Simulation summary

compound & symmetry & functional & formation energy per atom [eV/atom] \\
\hline
Ge5C3 & P-43m, cubic & DFT (PBEsol) & 0.60 \\